1. dissociation of adsorbed MoF₂ into adsorbed MoF and F on C-precovered Mo(110) (10.7 C atoms per nm²), A = 1.12 nm²: optB88-vdW//rev-vdW-DF2 (remark: the same calculation in rev-vdW-DF2 missed its lab check on clean surfaces' barriers; the surface itself rearranges; the layer rearranges into a lower form than its reference; the layer has a lower arrangement that the search missed; the layer rearranges into a higher form than its reference, and a lower one may exist; may include a further rebuilding of the surface; the saddle is mainly another motion than the bond's breaking) reverse activation barrier from the separately adsorbed products 0.08 eV